Simulation summary

PBEsol+SOC run on CrPbRh2 (space group I4/mmm, #139), ε_biax = +1% in the (001) plane finished: density of states within about 0.4 eV of the Fermi level = 0.695 states/eV per atom, largest spin moment on one atom = 3.018 μB, largest orbital moment on one atom, in size = 0.003 μB
PET-MAD-S 1.6 (machine-learned potential) run on Sr2ZrTiN4 (space group P4mm) finished: elastic constant C44 = 61.64 GPa, Poisson's ratio (Hill average) = 0.339
TM run on TiHfN2 (space group R-3m), at 6 GPa finished: density of states within about 0.2 eV of the Fermi level = 0.383 states/eV per atom, mean Fermi velocity = 6.661 10⁵ m/s
r²SCAN run on Ag5Li4 (space group I4/mmm, #139) finished: volume = 17.7 Å³/atom
SOGGA run on AuIrNi6 (space group P4/mmm, #123) finished: density of states within about 0.2 eV of the Fermi level = 1.670 states/eV per atom, spin polarisation near the Fermi level = -26.05 %, largest spin moment on one atom = 0.536 μB
rVV10 run on C10H18 (space group P2_1/c, #14), under an applied pressure of 1 GPa finished: hole mass (harmonic mean over directions) = 2.029 m_e
r²SCAN run on Mg2Y3Tl (space group P-3m1) finished: density = 5.301 g/cm³, mean distance to the nearest neighbour = 3.203 Å, lattice constant a = 5.351 Å, lattice constant c = 6.564 Å, mean distance from the Tl site to its 8 nearest neighbours = 3.273 Å
PET-OMat-S (machine-learned potential) run on CuGa2Ta (space group P4/mmm, #123) finished: bulk modulus = 135 GPa